First-principles data

With r2SCAN+rVV10, we obtain for an Ag_{V}^{0} center in VCu2AgSe4 (space group P-42m) (32-atom supercell, referenced to the pure elements) a defect formation energy of 4.79 eV.
With DFT (r2SCAN), we obtain for a Fe_{Ca}^{0} center in FeCa6N5 (space group P63/mcm) (24-atom supercell, referenced to the pure elements) a defect formation energy of 2.21 eV.
With SevenNet-0 (machine-learned potential), we obtain for a neutral Sr vacancy in SrTaNO2 (space group P4mm) (30-atom cell, from the pure elements) a defect formation energy of 5.62 eV.
With optB88-vdW, we obtain for a Vac_{S}^{0} center (site 3 of 6) in ReMoS3Se (space group Cm) (24-atom supercell, referenced to the pure elements) (remark: doubtful: it includes the strain energy of another functional's geometry) a defect formation energy of 1.76 eV.
Calculations on a neutral Ta-on-Ru antisite in Ta2RuAl3 (space group P63/mmc) (36-atom cell, from the pure elements) with MS1 (remark: doubtful: it includes the strain energy of another functional's geometry) yield a defect formation energy of 2.24 eV.
With r2SCAN+D3(BJ), we obtain for a Vac_{Ta}^{0} center in Sn3TaS2Se6 (space group P3m1) (48-atom supercell, referenced to the pure elements) a defect formation energy of 2.82 eV.
With DFT (r2SCAN), we obtain for a Vac_{Ta}^{0} center (next to 1 Mo and 7 W) in MoW5Ta6 (space group Immm) (24-atom supercell, referenced to the pure elements) a defect formation energy of 5.14 eV.
Calculations on a neutral O vacancy in K2NbRuO6 (space group Fm-3m) (30-atom cell, from the pure elements) with DFT-PBEsol yield a defect formation energy of 3.53 eV.
Calculations on a Cd_{Hg}^{0} center (site 1 of 2) in Zn3Hg2CdTe6 (space group Pm) (24-atom supercell, referenced to the pure elements) with MACE-MPA-0 (machine-learned potential) yield a defect formation energy of -0.61 eV.
Calculations on a N_{i}^{0} center in Al5Pt4Rh (space group P4/m) (30-atom supercell, referenced to the pure elements) with r2SCAN+SOC (remark: doubtful: it includes the strain energy of another functional's geometry) yield a defect formation energy of 1.22 eV.
With DFT-PBEsol, we obtain for a neutral Li interstitial in CaH2O2 (space group P-3m1) (70-atom cell, from the pure elements) a defect formation energy of 0.86 eV.
Calculations on a Ru_{Ni}^{0} center (next to 11 Ni and 1 Ru) in Ni8Ru (space group I4/mmm) (27-atom supercell, Ni-rich conditions) with SCAN+rVV10 (remark: doubtful: it includes the strain energy of another functional's geometry) yield a defect formation energy of 0.07 eV.
Calculations on a Vac_{Cr}^{0} center in Al4CrHf (space group Pmma) (24-atom supercell, referenced to the pure elements) with MACE-MPA-0 (machine-learned potential) yield a defect formation energy of -0.40 eV.
Calculations on a Vac_{Ba}^{0} center (site 3 of 3) in Nb4Ba3KO12 (space group P4/mmm) (40-atom supercell, referenced to the pure elements) with DFT (r2SCAN) (remark: doubtful) yield a defect formation energy of 3.65 eV.
With DFT-PBEsol, we obtain for a Vac_{Pd}^{0} center (13-fold site) in Pd6Y2B (space group P4/mmm) (36-atom supercell, referenced to the pure elements) a defect formation energy of 2.10 eV.
Calculations on a Ge_{As}^{0} center in Ni2La2GeAs (space group P-6m2) (24-atom supercell, referenced to the pure elements) with PET-OMAD-S (machine-learned potential) yield a defect formation energy of 1.04 eV.
With DFT-PBEsol, we obtain for a neutral Na vacancy (site 5 of 5) in Na4NiTeO6 (space group P-1) (48-atom cell, from the pure elements) a defect formation energy of 2.47 eV.
Calculations on a Cu_{i}^{0} center in Al4Ga2P3Sb3 (space group Pm) (48-atom supercell, referenced to the pure elements) with DFT-PBEsol (remark: doubtful) yield a defect formation energy of 1.25 eV.
With DFT-PBEsol, we obtain for a Te_{Cd}^{0} center (site 1 of 4) in Cd6SSe2Te3 (space group Pmm2) (24-atom supercell, referenced to the pure elements) a defect formation energy of 2.39 eV.
With BEEF-vdW, we obtain for a N_{C}^{0} center in HfTi3CN3 (space group Pm-3m) (32-atom supercell, referenced to the pure elements) (remark: doubtful: it includes the strain energy of another functional's geometry) a defect formation energy of -1.34 eV.
With optPBE-vdW, we obtain for a Se_{Te}^{0} center (next to 1 Hf and 2 Ta) in TaHfSe2Te2 (space group P-1) (24-atom supercell, referenced to the pure elements) (remark: doubtful: it includes the strain energy of another functional's geometry) a defect formation energy of -0.79 eV.
Calculations on an Au_{Y}^{0} center in InAuY (space group P31m) (27-atom supercell, referenced to the pure elements) with DFT (r2SCAN) yield a defect formation energy of 2.63 eV.
With optB86b-vdW, we obtain for a neutral Mg-on-Zn antisite in Mg4LaZn (space group Pmma) (24-atom cell, from the pure elements) (remark: doubtful: it includes the strain energy of another functional's geometry) a defect formation energy of 0.78 eV.
With PET-OMat-S (machine-learned potential), we obtain for a Vac_{Au}^{0} center (site 3 of 3) in GaAu4La2Si3 (space group P-4m2) (30-atom supercell, referenced to the pure elements) a defect formation energy of 1.59 eV.